First-principles data

Ge<sub>3</sub>Si (space group P-4m2), (100) surface plane, hydrogen-terminated film, 9.9 Å thick
functional: LDA
electron affinity χ: 3.47 eV

AlAs<sub>2</sub>B (space group I2<sub>1</sub>2<sub>1</sub>2<sub>1</sub>), Se incorporated on the As sublattice (Se<sub>As</sub>) (site 1 of 3), substitution level 1/16
functional: PBEsol
unit cell dimension a: 5.282 angstrom
lattice parameter b: 5.401 angstrom
lattice constant c: 20.00 angstrom
doped-site bond distance d<sub>avg</sub>, averaged over the 2 nearest neighbours: 2.244 angstrom
lattice volume change on a per-atom basis: -0.111 %